r2SCAN+rVV10 run on bare Rh(111) surface, surface Rh atom (bonded to 9 Rh, and to O of the adsorbate; level with the adsorbate-free surface's top heavy atom; one of 3 alike) beside the adsorbed product of the step Cu(acac)2 → Cu(acac)* + acac*, coverage 1.01 per nm² (remark: the product may have lower forms) finished: Rh-Rh bond length (min) = 2.59 Å, upper end of the Rh–Rh bond-length range = 2.76 Å, Rh–O bond length to the adsorbate = 2.11 Å